- α-Al2O3 (space group R-3c), Ge on Al's site next to Ge on Al's site, charge -1, spin 1/2, about C1 symmetry, nucleus: O with 3 Al at 1.82 to 1.94 Å and 1 Ge at 2.04 Å, 2.04 Å from the atom with the most spin: hybrid DFT (HSE06) (remark: this charge is never the stable one) smallest-magnitude principal value of the ¹⁷O hyperfine tensor -136 MHz, ¹⁷O HFC principal value A_ii (second largest in magnitude) -136 MHz, ¹⁷O principal hyperfine coupling constant (largest in magnitude) -213 MHz, core spin-polarisation contribution to A_iso(¹⁷O) 19.1 MHz
- m-zirconium(IV) oxide, Pb at the Zr position (PbZr), charge +1, spin 1/2, about C1 symmetry, nucleus: O with 2 Zr at 2.07 to 2.18 Å and 1 Pb at 2.11 Å, 3.03 Å from the atom with the most spin: hybrid DFT (HSE06) smallest-magnitude principal value of the ¹⁷O hyperfine tensor 2.21 MHz, ¹⁷O HFC principal value A_ii (second largest in magnitude) 2.92 MHz, ¹⁷O principal hyperfine coupling constant (largest in magnitude) -6.94 MHz, core spin-polarisation contribution to A_iso(¹⁷O) 2.26 MHz
- monoclinic hafnium(IV) oxide (space group P21/c, #14), vacancy-S pair (VHf–SO), charge -1, spin 1/2, on the O site with 3 Hf at a mean 2.08 Å, about C1 symmetry, nucleus: O with 1 S at 1.61 Å and 2 Hf at 2.12 to 2.32 Å, 1.61 Å from the atom with the most spin: hybrid DFT (HSE06) (remark: this charge is never the stable one) smallest-magnitude principal value of the ¹⁷O hyperfine tensor 5.63 MHz, ¹⁷O HFC principal value A_ii (second largest in magnitude) 6.79 MHz, ¹⁷O principal hyperfine coupling constant (largest in magnitude) -43.6 MHz, core spin-polarisation contribution to A_iso(¹⁷O) 13.1 MHz
- HfSiO4 (hafnium(IV) silicate) (space group I41/amd, #141), Ti-P pair (TiHf–PSi), charge -1, spin 1, about Cs symmetry, nucleus: O with 1 Si at 1.61 Å, 1 Hf at 2.13 Å and 1 Ti at 2.22 Å, 2.22 Å from the atom with the most spin: hybrid DFT (HSE06) smallest-magnitude principal value of the ¹⁷O hyperfine tensor 3.08 MHz, ¹⁷O HFC principal value A_ii (second largest in magnitude) 3.28 MHz, ¹⁷O principal hyperfine coupling constant (largest in magnitude) 3.88 MHz, core spin-polarisation contribution to A_iso(¹⁷O) -0.01 MHz